Calculated properties

1. second transition state in the aqueous cleavage of the Si-N bond of Si(NHSiH₃)(OH)₂-NHSiH₃ (a silicon nitride cluster model) by HF₂⁻ with NH₄⁺, 3 further explicit waters, etchant at 1 mol/L, its parts already together, associative path; at this point: H transfer: B3LYP-D4/C-PCM Si-N distance (bond to the leaving group) 1.812 Å, magnitude of the imaginary frequency 895 cm-1
2. third transition state of HF₂⁻ attack on the silicon nitride model cluster Si(OH)₃-NHSiH₃ in aqueous solution (Si–N cleavage pathway), 1 further explicit water, etchant at 1 mol/L, associative path; at this point: Si-N breaks: B3LYP-D4/C-PCM Si-N distance (bond to the leaving group) 2.355 Å, magnitude of the imaginary frequency 175 cm-1
3. gas-phase protolysis Si(CH3)3(N(CH3)2) + CH3C(O)OH → Si(CH3)3(OC(CH3)(O)) + HN(CH3)2: ωB97X-D3(BJ) Si-N distance (reacting bond in the first reactant) 1.74 Å, Si-N Mayer bond order (reacting bond in the first reactant) 1.07, Hirshfeld charge on the Si in the first reactant 0.41 e, H-O distance (reacting bond in the second reactant) 0.97 Å, H-O Mayer bond order (reacting bond in the second reactant) 0.95
4. first intermediate in the aqueous cleavage of the Si-N bond of Si(CH3)2(NH2)-NHSiH3 (a cluster model of SiCN) by HF with HCl, 3 further explicit waters, etchant at 1 mol/L, its parts already together, associative path; at this point: adduct: B3LYP-D4/C-PCM Si-N distance (bond to the leaving group) 1.788 Å, Si-F distance (new bond) 1.786 Å, angle between the new bond and the bond to the leaving group 87 degrees